Computed values

When a surface O atom (bonded to 4 La; 0.8 Å below the adsorbate-free surface's top heavy atom) beside reacted XeF2 (split into Xe (on La) and 2 × F (on La)) on unfunctionalized (0001) face of hexagonal La2O3 (surface coverage 0.83 nm⁻²) is calculated with PBEsol ΔSCF on r2SCAN+rVV10 geometries (remark: its lab check passed, but had no case like this; other products may be lower; a little less sure, as it converged slowly), the O 1s binding energy (referenced to the vacuum level of the adsorbate-free surface, calibrated to one measured line) is 533.55 eV.
When an O atom (in C2H3O2; bonded to C, and to Y of the surface) of reacted acetic acid (split into C2H3O2 (on Y) and H (on O)) on fluorinated bixbyite Y2O3(111), with 3.1 bridging F per nm² (coverage 0.52 per nm²) is calculated with r2SCAN ΔSCF on r2SCAN+rVV10 geometries (remark: its lab check passed, but had no case like this; other products may be lower), the O 1s binding energy (referenced to the vacuum level of the adsorbate-free surface, calibrated to one measured line) is 536.78 eV, the ΔEB(O 1s) relative to the substrate line is 2.81 eV, the initial-state contribution to the O 1s core-level shift relative to the substrate peak is 1.54 eV and the screening component of the substrate-referenced oxygen 1s binding-energy shift is 1.27 eV.
We ran r2SCAN ΔSCF on r2SCAN+rVV10 geometries on an O atom (bonded to H and C; donating an H bond to O) of intact adsorbed HCOOH on amino-functionalized (001) facet of monoclinic-phase HfO2, carrying 3.8 NH2 bridges and 3.8 OH bridges per nm² (surface coverage 0.95 nm⁻²) (remark: its lab check passed, but had no case like this; the surface is metastable, as it has a lower form; at best metastable, as a reacted form is lower) and found that its O 1s binding energy (referenced to the vacuum level of the adsorbate-free surface, calibrated to one measured line) is 538.78 eV, its ΔEB(O 1s) relative to the substrate line is 4.07 eV, its initial-state contribution to the O 1s core-level shift relative to the substrate peak is 2.52 eV and its screening component of the substrate-referenced oxygen 1s binding-energy shift is 1.55 eV.
We ran PBEsol ΔSCF on r2SCAN+rVV10 geometries on an O atom (bonded to H and P; donating an H bond to F) of intact adsorbed BuPO3H2 on am-SiO2 with a surface F concentration of 4.1 at./nm² (surface coverage 0.69 nm⁻²) (remark: its lab check passed, but had no case like this; one small patch, and a learned potential made the glass; the surface is metastable, as it has a lower form) and found that its O 1s binding energy (referenced to the vacuum level of the adsorbate-free surface, calibrated to one measured line) is 540.31 eV and its ΔEB(O 1s) relative to the substrate line is 1.53 eV.
When an O atom (bonded to 2 Si of the surface) of reacted N2O (split into N2 (with no bond to the surface) and O (on Si)) on Si0.5Ge0.5(100)-(2×1), with one Cl on each dimer atom (coverage 0.82 per nm²) is calculated with PBEsol ΔSCF on r2SCAN+rVV10 geometries (remark: one random arrangement of the alloy; other products may be lower), the O 1s binding energy (referenced to the vacuum level of the adsorbate-free surface, calibrated to one measured line) is 537.12 eV.
When a surface O atom (bonded to H and In, and to In of the adsorbate; 0.8 Å above the adsorbate-free surface's top heavy atom) beside the adsorbed product of the step O-InMe2* + H2O2 → O-InMe(OMe)* + H2O (earlier: InMe3 binds at O-H and loses Me as CH4) on hydroxylated (111)-oriented slab of bixbyite In2O3 with 3.4 bridged OH groups per nm² (surface coverage 0.56 nm⁻²) is calculated with r2SCAN ΔSCF on r2SCAN+rVV10 geometries (remark: its lab check passed, but had no case like this; the product may have lower forms), the O 1s binding energy (referenced to the vacuum level of the adsorbate-free surface, calibrated to one measured line) is 535.94 eV, the ΔEB(O 1s) relative to the substrate line is 2.07 eV, the initial-state contribution to the O 1s core-level shift relative to the substrate peak is 0.81 eV and the screening component of the substrate-referenced oxygen 1s binding-energy shift is 1.26 eV.
When a surface O atom (bonded to H and 2 Zn; donating an H bond to O; 0.2 Å above the adsorbate-free surface's top heavy atom; one of 2 alike) beside the adsorbed product of the step O-InMe(dmp)* + H2O → O-In(OH)(dmp)* + CH4 (earlier: InMe2(dmp) binds at O-H and loses Me as CH4; dmp = 3-dimethylaminopropyl) on hydroxylated wz-ZnO(0001) (5.6 μ-OH nm⁻²) (surface coverage 0.92 nm⁻²) is calculated with HSE06 ΔSCF on r2SCAN+rVV10 geometries (remark: its lab check passed, but had no case like this; the slab has an unscreened polarization field; the slab's own field lowers the top's lines by roughly 0.2 eV against the substrate's; the product may have lower forms), the O 1s binding energy (referenced to the vacuum level of the adsorbate-free surface, calibrated to one measured line) is 533.93 eV and the ΔEB(O 1s) relative to the substrate line is 0.82 eV.
We ran r2SCAN ΔSCF on r2SCAN+rVV10 geometries on an O atom (in C6H18N3O3Ti; bonded to O and C, and to Ti of the surface) of the adsorbed product of the step O-Ti(NMe2)3* + O3 → O-Ti(NMe2)2(NMeCH2-OOOH)* (earlier: Ti(NMe2)4 binds at O-H and loses NMe2 as HNMe2) on hydroxylated anatase TiO2(001) surface (4.7 terminal OH/nm²) (surface coverage 0.78 nm⁻²) (remark: its lab check passed, but had no case like this; the real surface's full reconstruction is left out; the product may have lower forms; less sure, as electrons probably drifted into a level that the hole pulls down) and found that its O 1s binding energy (referenced to the vacuum level of the adsorbate-free surface, calibrated to one measured line) is 538.64 eV, its ΔEB(O 1s) relative to the substrate line is 2.99 eV and its screening component of the substrate-referenced oxygen 1s binding-energy shift is 0.82 eV.
We ran r2SCAN ΔSCF on r2SCAN+rVV10 geometries on a surface O atom (bonded to H and 2 Al, and to Ti of the adsorbate; level with the adsorbate-free surface's top heavy atom) beside the adsorbed product of the step O-H* + O-TiCl3* → (O)2TiCl2* + HCl (earlier: TiCl4 binds at O-H and loses Cl as HCl) on hydroxylated α-Al2O3(0001) termination with 15.3 μ-OH/nm² (surface coverage 0.73 nm⁻²) (remark: its lab check passed, but had no case like this; the product may have lower forms) and found that its O 1s binding energy (referenced to the vacuum level of the adsorbate-free surface, calibrated to one measured line) is 536.25 eV, its ΔEB(O 1s) relative to the substrate line is 2.01 eV, its initial-state contribution to the O 1s core-level shift relative to the substrate peak is 1.67 eV and its screening component of the substrate-referenced oxygen 1s binding-energy shift is 0.34 eV.
When an O atom (bonded to C and Si, and to Ge of the surface) of intact adsorbed SiMe3(OMe) on clean Ge(100)-p(2×2) with buckled dimers (surface coverage 0.78 nm⁻²) is calculated with HSE06 ΔSCF on r2SCAN+rVV10 geometries (remark: its lab check passed, but had no case like this), the O 1s binding energy (referenced to the vacuum level of the adsorbate-free surface, calibrated to one measured line) is 537.87 eV.
We ran RPBE ΔSCF on r2SCAN+rVV10 geometries on an O atom (bonded to C, and to 2 Mo of the surface) of intact adsorbed COS on uncovered (110) face of molybdenum (surface coverage 0.89 nm⁻²) (remark: its lab check passed, but had no case like this; partly dissociated, with a bond stretched by over 18%; at best metastable, as a reacted form is lower) and found that its O 1s binding energy (referenced to the Fermi level, calibrated to one measured line) is 531.23 eV.
We ran r2SCAN ΔSCF on r2SCAN+rVV10 geometries on a surface O atom (bonded to H and Sn, and to In of the adsorbate; 0.1 Å above the adsorbate-free surface's top heavy atom; one of 2 alike) beside the adsorbed product of the step O-H* + O-InMe2* → (O)2InMe* + CH4 (earlier: InMe3 binds at O-H and loses Me as CH4) on hydroxylated rutile SnO2(110), with 4.7 terminal OH and 4.7 bridging OH per nm² (coverage 0.78 per nm²) (remark: its lab check passed, but had no case like this; the product may have lower forms) and found that its O 1s binding energy (referenced to the vacuum level of the adsorbate-free surface, calibrated to one measured line) is 537.18 eV, its ΔEB(O 1s) relative to the substrate line is 1.18 eV, its initial-state contribution to the O 1s core-level shift relative to the substrate peak is 0.22 eV and its screening component of the substrate-referenced oxygen 1s binding-energy shift is 0.96 eV.